Calculated properties

Compound	Theory	Remark	Result
R-3c Al2O3(01-12) on C2/c Ta2O5(110)	r²SCAN+rVV10 with HSE06 band edges	-	Ev(Al₂O₃) - Ev(Ta₂O₅) -1.05 eV; Ec(Al₂O₃) - Ec(Ta₂O₅) 2.46 eV
I-42d CuInSe2(101) on R-3m RbNdO2(10-14)	r²SCAN+rVV10 with HSE06 band edges	4f levels left out	Ev(CuInSe₂) - Ev(RbNdO₂) 0.752 eV; Ec(CuInSe₂) - Ec(RbNdO₂) -3.30 eV
SrCl₂ (111) [Fm3̄m] on a Sb₂Te₃ (0001) [R3̄m] substrate	r²SCAN+rVV10 with HSE06 band edges	-	Ev(SrCl₂) - Ev(Sb₂Te₃) -3.18 eV; Ec(SrCl₂) - Ec(Sb₂Te₃) 3.26 eV
R-3c Ga2O3(01-12) on P63mc ZnO(10-10)	r²SCAN+rVV10 with HSE06 band edges	-	Ev(Ga₂O₃) - Ev(ZnO) -1.13 eV; Ec(Ga₂O₃) - Ec(ZnO) 0.979 eV
CaF₂ (110) [Fm3̄m] on a CaTiO₃ (100) [Pnma] substrate, coincidence cell 2	r²SCAN+rVV10 with HSE06 band edges	-	Ev(CaF₂) - Ev(CaTiO₃) -1.94 eV; Ec(CaF₂) - Ec(CaTiO₃) 3.63 eV
SnF₄ (001) [I4/mmm] on a CaSnO₃ (010) [Pnma] substrate	r²SCAN+rVV10 with HSE06 band edges	-	Ev(SnF₄) - Ev(CaSnO₃) -4.50 eV; Ec(SnF₄) - Ec(CaSnO₃) -3.16 eV
AlF₃ (101̄4) [R3̄c] on a ScAlO₃ (100) [Pnma] substrate	r²SCAN+rVV10 with HSE06 band edges	-	Ev(AlF₃) - Ev(ScAlO₃) -3.63 eV; Ec(AlF₃) - Ec(ScAlO₃) 0.581 eV
MgI₂ (0001) [P3̄m1] on a GaGeTe (0001) [R3̄m] substrate	r²SCAN+rVV10 with HSE06 band edges	-	Ev(MgI₂) - Ev(GaGeTe) -2.18 eV; Ec(MgI₂) - Ec(GaGeTe) 1.15 eV
ZnSb₂O₆ (100) [P4₂/mnm] on a SnO₂ (100) [P4₂/mnm] substrate	r²SCAN+rVV10 with HSE06 band edges	-	Ev(ZnSb₂O₆) - Ev(SnO₂) -0.0862 eV; Ec(ZnSb₂O₆) - Ec(SnO₂) -0.127 eV
SrCl₂ (111) [Fm3̄m] on a LaSeF (0001) [P6₃/mmc] substrate	r²SCAN+rVV10 with HSE06 band edges	-	Ev(SrCl₂) - Ev(LaSeF) -3.13 eV; Ec(SrCl₂) - Ec(LaSeF) 1.07 eV
HgCdO₂ (111̄) [C2/m] on a SiO₂ (011̄1) [P3₂21] substrate	r²SCAN+rVV10 with HSE06 band edges	-	Ev(HgCdO₂) - Ev(SiO₂) 2.17 eV; Ec(HgCdO₂) - Ec(SiO₂) -3.84 eV
AlF₃ (011̄2) [R3̄c] on a SiO₂ (001) [I4̄2d] substrate	r²SCAN+rVV10 with HSE06 band edges	-	Ev(AlF₃) - Ev(SiO₂) -1.53 eV; Ec(AlF₃) - Ec(SiO₂) 1.38 eV
GeF₂ (100) [P2₁2₁2₁] on a SiO₂ (101̄0) [P3₂21] substrate	r²SCAN+rVV10 with HSE06 band edges	-	Ev(GeF₂) - Ev(SiO₂) 2.43 eV; Ec(GeF₂) - Ec(SiO₂) -0.295 eV
BaMg₂Bi₂ (101̄1) [P3̄m1] on a CuBS₂ (110) [I4̄2d] substrate	r²SCAN+rVV10 with HSE06 band edges	-	Ev(BaMg₂Bi₂) - Ev(CuBS₂) 2.54 eV; Ec(BaMg₂Bi₂) - Ec(CuBS₂) 0.370 eV
AlN (101̄0) [P6₃mc] on a TeO₃ (101̄1) [R3̄c] substrate	r²SCAN+rVV10 with HSE06 band edges	-	Ev(AlN) - Ev(TeO₃) 1.82 eV; Ec(AlN) - Ec(TeO₃) 4.32 eV
As₂Te₃ (100) [C2/m] on a SrZrO₃ (100) [Pm3̄m] substrate	r²SCAN+rVV10 with HSE06 band edges	-	Ev(As₂Te₃) - Ev(SrZrO₃) 1.81 eV; Ec(As₂Te₃) - Ec(SrZrO₃) -2.37 eV
CdF₂ (110) [Fm3̄m] on a Bi₂MoO₆ (120) [Pca2₁] substrate	r²SCAN+rVV10 with HSE06 band edges	-	Ev(CdF₂) - Ev(Bi₂MoO₆) -2.13 eV; Ec(CdF₂) - Ec(Bi₂MoO₆) 0.0517 eV
CaTiO₃ (010) [Pnma] on an In₂S₃ (001) [I4₁/amd] substrate	r²SCAN+rVV10 with HSE06 band edges	-	Ev(CaTiO₃) - Ev(In₂S₃) -1.03 eV; Ec(CaTiO₃) - Ec(In₂S₃) 0.963 eV
LiI (111) [Fm3̄m] on a MnTe (0001) [P6₃/mmc] substrate, coincidence cell 2	r²SCAN+rVV10 with HSE06 band edges	-	Ev(LiI) - Ev(MnTe) -1.96 eV; Ec(LiI) - Ec(MnTe) 1.94 eV
MgF₂ (110) [P4₂/mnm] on a CuI (110) [F4̄3m] substrate	r²SCAN+rVV10 with HSE06 band edges	-	Ev(MgF₂) - Ev(CuI) -6.05 eV; Ec(MgF₂) - Ec(CuI) 1.03 eV
Sr₂Ta₂O₇ (010) [Cmcm] on a ZrMo₂O₈ (001) [C2/c] substrate	r²SCAN+rVV10 with HSE06 band edges	-	Ev(Sr₂Ta₂O₇) - Ev(ZrMo₂O₈) 0.606 eV; Ec(Sr₂Ta₂O₇) - Ec(ZrMo₂O₈) 0.633 eV
InGaP₂ (112) [P4̄m2] [zincblende (110)] on an AlAs (110) [F4̄3m] substrate	r²SCAN+rVV10 with HSE06 band edges	-	Ev(InGaP₂) - Ev(AlAs) 0.204 eV; Ec(InGaP₂) - Ec(AlAs) 0.00511 eV
Fm-3m LiCl(100) on I41/amd Mg2NF(001)	r²SCAN+rVV10 with HSE06 band edges	-	Ev(LiCl) - Ev(Mg₂NF) -1.27 eV; Ec(LiCl) - Ec(Mg₂NF) 2.95 eV
Fm-3m NaCl(100) on F-43m InSb(110)	r²SCAN+rVV10 with HSE06 band edges	-	Ev(NaCl) - Ev(InSb) -3.00 eV; Ec(NaCl) - Ec(InSb) 3.46 eV